Calculated properties

Calculations on CuFeCaC (P4/nmm) with r2SCAN + spin-orbit coupling yield an orbital moments (spins along a, Fe) of 0.033 μB. Calculations on Mg on Ga's site in Ca5Ga6O14 (Cmc21) (site 8b at 0.24 0.1 0.27, in the growth that favours it most) with r2SCAN with HSE06 band edges yield a formation energy with Fermi level in mid gap of 0.91 eV. Calculations on amorphous Zr51Cu49 with DFT-r2SCAN (remark: a learned potential made the glass; the density missed its lab check) yield a Young's modulus of 63.295 GPa, a mean coordination by solid-angle shells of 12.090 and a mean bond length by solid-angle shells of 2.912 Å. Calculations on a (001)-oriented surface of RuBa3O7 (P4/mbm) (outermost layer a half-occupied layer of O, subsurface Ba2O) with DFT-r2SCAN yield a work function of 4.03 eV. Calculations on AuLa3O6 (P2/m) (at 300 K) with DFT-r2SCAN yield a lattice thermal conductivity (a) of 3.1 W/(m K), a lattice thermal conductivity (b) of 3.5 W/(m K) and a lattice thermal conductivity (c) of 1.9 W/(m K). Calculations on Mn5Ga2Al (I4/mmm) with DFT-r2SCAN yield an elastic constant (C12) of 21.5 GPa. With r2SCAN with HSE06 band edges, we obtain for a Co atom occupying a Ca lattice site (Co_Ca) in scheelite-type calcium selenate (remark: further charges may be stable) a transition level above valence band (+3/+1) of 0.23 eV. Calculations on HgAg2SiTeS3 (Cm) with r2SCAN+rVV10 yield a field gradient Vzz (Hg) of 20.7 ×10²¹ V/m², a field gradient's asymmetry (Hg) of 0.85, a quadrupole coupling size (Hg) of 194 MHz and a highest NQR line (Hg) of 108 MHz. Calculations on positive charge carriers (holes) in Ge5As2Te8 (P-3m1) with HSE06 + spin-orbit coupling yield a Seebeck coefficient at 300 K (doping 1e+21 per cm³) of 29 μV/K. With DFT-r2SCAN, we obtain for CoPt (P4/nmm) a field gradient Vzz (Pt) of 4.52 ×10²¹ V/m² and a field gradient's asymmetry (Pt) of 0.00. With HSE06 + spin-orbit coupling, we obtain for positive charge carriers (holes) in Ca2BaTe3 (P-3m1) a Seebeck coefficient at 300 K (doping 1e+21 per cm³) of 19 μV/K. With DFT-r2SCAN, we obtain for Ir-193 Mossbauer data on CuIrSc2 (P4/mmm) a quadrupole splitting (Ir) of -0.96 mm/s, a field gradient Vzz (Ir) of -6.22 ×10²¹ V/m² and a field gradient's asymmetry (Ir) of 0.00.